{"compound": "CsLiHgS2 (cesium lithium mercury sulfide)", "space_group": "I-4m2", "method": "hybrid DFT (HSE06)", "calculated band gap [eV]": 2.26}
{"compound": "SrCO3 (strontium carbonate)", "space_group": "C2/m", "method": "MS-PBEl", "energy relative to the R3m structure [meV/atom]": 0.45}
{"compound": "Ta4ZnC2S", "space_group": "P-6m2", "method": "SevenNet-0 (machine-learned potential)", "energy of formation [eV/atom]": -0.62}
{"compound": "Hg2Zn3S2Te3", "space_group": "Imm2", "system": "+2% axial strain in the [100] direction", "method": "DFT (r2SCAN)", "energy relative to the unstrained cell [meV/atom]": 1.963, "uniaxial stress, positive in tension [GPa]": 1.147}
{"compound": "Ba2CaNbO6 (barium calcium niobium oxide)", "space_group": "C2/m", "system": "-3% axial strain in the [100] direction", "method": "hybrid DFT (HSE06)", "density of states within about 0.2 eV of the Fermi level [states/eV per atom]": 0.641, "energy relative to the unstrained cell [meV/atom]": 4.561, "uniaxial stress, positive in tension [GPa]": -3.950}
{"compound": "Li3MoS3F3", "space_group": "R3", "method": "hybrid DFT (HSE06)", "mean electron mass [m_e]": 1.00}
{"compound": "Cu2ZnTiS2Se2", "space_group": "Fmm2", "method": "r²SCANh", "volume [Å³/atom]": 20.3}
{"compound": "Cu3VS3Se", "space_group": "R3m", "method": "HLE16", "calculated band gap [eV]": 0.92}